Simulation summary

PBEsol gives the (001) facet of Ge2Si3 [C2/m] (10.6 Å film, hydrogen-capped) an ionization potential of 4.82 eV.